Computed values

amorphous HfO$_2$ surface with an OH density of 6.7 nm⁻², aniline adsorbed, 1.19 nm² of surface per supercell by r2SCAN+rVV10 (remark: one patch of a glass that a learned potential made) => shortest distance from the molecule's N to the surface's Hf 2.45 Å, shortest distance from the molecule's H to the surface's O 1.93 Å, net Bader charge of the adsorbed molecule 0.05 e